Formula, Symmetry, System, Functional, Remark, Result, observed
ordered Hf0.75Zr0.25S1.25Te0.75, "P3m1, no. 156", +2.4% biaxial strain in the (0001) plane, r²SCAN+D3(BJ), -, lattice parameter a 3.833 angstrom; c 24.70 angstrom; D_calc 6.183 g/cc; average distance from each atom to its closest neighbor 2.645 angstrom; smallest first-neighbour distance of sulfur 2.545 angstrom; longest S–X distance (X = first-shell neighbor) 2.584 angstrom, -
rock-salt TaC, -, +1.6% biaxial strain in the (001) plane, r²SCAN, -, D_calc 13.99 g/cc; average distance from each atom to its closest neighbor 2.224 angstrom; smallest first-neighbour distance of carbon 2.224 angstrom; longest C–X distance (X = first-shell neighbor) 2.270 angstrom; ε_zz (z normal to the (001) plane) -0.459 %, unstrained TaC (Fm-3m): density = 14.3 g/cm³ (298 K)
LiAg2PS4, "I-42m, no. 121", -, PET-OMat-S (machine-learned potential), without LO-TO splitting, maximum zone-center phonon frequency (no LO-TO splitting) 479 1/cm, -
Y3Rh2AuIn3, "P-62m, no. 189", -, PET-OMAD-S (machine-learned potential), without LO-TO splitting, maximum zone-center phonon frequency (no LO-TO splitting) 175 1/cm, -
Ca3SiO5, "I4/mcm, no. 140", -, MACE-MPA-0 (machine-learned potential), -, ΔH_f -3.12 eV/atom, "Ca3SiO5 (phase not stated): formation enthalpy = -688.1 kcal/mol (single crystal, 298 K)"
ordered MgSi0.5Ge0.5O3, "P1, no. 1", +1.5% uniaxial strain along [001], HSE06@PBE, -, calculated bandgap energy 2.59 eV, -
Ga4AlAs5, I-4, "+1.5% biaxial strain in the (001) plane, other dimensions held", MACE-MPA-0 (machine-learned potential), without LO-TO splitting, maximum zone-center phonon frequency (no LO-TO splitting) 311 1/cm, -
TiGa12, Im-3, -, PBEsol+DMFT, -, calculated bandgap energy 0.00 eV, -
InGa2Al3N6, "P3m1, no. 156", "-2.25% biaxial strain in the (0001) plane, other dimensions held", PBE0@PBE, -, calculated bandgap energy 3.00 eV, -
Ti2ZrSe4Te2, "P-3m1, no. 164", on the lattice of Hf2ZrSe4Te2, DFT-LDA, -, density of states N(E) averaged over approximately E_F ± 0.2 eV 0.359 states/eV per atom, -
Sr3CaO, "Pm-3m, no. 221", -, r²SCAN, -, Hill-averaged Poisson ratio 0.309, -
Fe13Ga3, "Amm2, no. 38", at 10 GPa, PBEsol+DMFT, -, largest local d moment surviving at long times in the paramagnet 2.199 μ_B; maximum equal-time d-shell moment 2.527 μ_B, -